DFT results

Crystal & Space group & Method & Result \\
\hline
LiCuF$_4$ & P2$_1$/c & r2SCAN meta-GGA & electron m* at 6° relative to the a–b plane normal 2.9 m_e; effective electron mass in the b direction 7.7 m_e; effective mass of electrons at an angle of 6° to the crystallographic a axis 11 m_e \\
Na2CeNpCl8 & P-1 & r²SCAN+U & c-axis electron effective mass 4.6 m_e \\
C$_{28}$H$_{30}$N$_4$NiO$_8$ & P$\bar{1}$ & r²SCAN+rVV10 & effective mass of electrons along the crystallographic a axis 1.9 m_e \\
Cu$_2$CdSiSe$_3$S & Cm & r2SCAN meta-GGA & effective electron mass at 12° to the a* axis 0.15 m_e; effective electron mass in the b direction 0.15 m_e; electron effective mass in a direction tilted 12 degrees from the c axis 0.16 m_e \\
PbH$_2$F$_6$ & C2/c & r²SCAN+rVV10 & electron effective mass in a direction tilted 24 degrees from the c axis 0.64 m_e; effective electron mass in the b direction 0.83 m_e; m$_e$* (14° from [101]) 0.92 m_e \\
RbCeScSe5 & Cmcm & r²SCAN+rVV10 & effective mass of electrons along the crystallographic a axis 8.2 m_e \\
Ba2ZrS4 & P21/m & r²SCAN+rVV10 & electron m* at 7° relative to the a–b plane normal 0.52 m_e; effective electron mass in the b direction 0.83 m_e; effective mass of electrons at an angle of 7° to the crystallographic a axis 1.2 m_e \\
Ag$_3$BiF$_7$ & Cm & r2SCAN meta-GGA & effective electron mass in the b direction 9.1 m_e; effective mass of electrons along the crystallographic a axis 17 m_e \\